Simulation summary

Task: estimate the DD-RSH-CAM result for Co on La's site in hexagonal La2O3 (P-3m1) (remark: this charge state isn't settled).
Answer: distance between Co and its nearest neighbor O in the +4 charge state 1.77 Å and displacement of Co from the lattice site in charge state +4 0.74 Å